Computed values

- CaRuGa [P4/nmm]: DFT (r2SCAN) maximum ρλ over the transport axes 29.9 ×10⁻¹⁶ Ω m²